Crystal; Symmetry; Method; Ag3Hg2In3Te8–Ag3Hg2In3Se8 mixing energy (P-4 endmembers as reference) [meV atom⁻¹]
Ag3Hg2In3Te2Se6; P1; PBEsol; 7.866